compound  symmetry  system  method  remark  result
RbSrCO3F  P-6m2  electrons as charge carriers  HSE06 with spin–orbit coupling  -  peak relaxation-time-normalized power factor at 300 K 3.2 ×10¹⁰ W/(m K² s); peak relaxation-time-normalized power factor at 600 K 8.8 ×10¹⁰ W/(m K² s); peak relaxation-time-normalized power factor at 900 K 16 ×10¹⁰ W/(m K² s)
SnTe (stannous telluride)  Pnma  p-type transport  r2SCAN with spin–orbit coupling  The undoped crystal's own electrons and holes change the coefficient by 10 μV/K or more up to 10¹⁸ per cm³ at 300 K, up to 10¹⁹ at 600 K and up to 10²⁰ at 900 K, and the second set's often at heavier doping and lower temperature too. Those values, of which some even have their sign reversed, hang on the gap, and on giving electrons and holes the same relaxation time. r2SCAN usually makes a gap too narrow. HSE06 gives these bands a gap of 0.37 eV  peak relaxation-time-normalized power factor at 300 K 5.2 ×10¹⁰ W/(m K² s); peak relaxation-time-normalized power factor at 600 K 14 ×10¹⁰ W/(m K² s); peak relaxation-time-normalized power factor at 900 K 22 ×10¹⁰ W/(m K² s)
RbNbO3 (rubidium niobate)  P-1  p-type transport  HSE06 with spin–orbit coupling  -  peak relaxation-time-normalized power factor at 300 K 6.5 ×10¹⁰ W/(m K² s); peak relaxation-time-normalized power factor at 600 K 7.6 ×10¹⁰ W/(m K² s); peak relaxation-time-normalized power factor at 900 K 8.5 ×10¹⁰ W/(m K² s)
Ag2InGaTe4  I-42m  electrons  r2SCAN with spin–orbit coupling  The undoped crystal's own electrons and holes change the coefficient by 10 μV/K or more up to 10¹⁹ per cm³ at 600 K and up to 10¹⁹ at 900 K, and the second set's often at heavier doping and lower temperature too. Those values hang on the gap, and on giving electrons and holes the same relaxation time. r2SCAN usually makes a gap too narrow. HSE06 gives these bands a gap of 0.43 eV  (PF/τ)_max (300 K, abs(S) ≥ 100 μV/K) 0.78 ×10¹⁰ W/(m K² s); (PF/τ)_max (600 K, abs(S) ≥ 100 μV/K) 13 ×10¹⁰ W/(m K² s)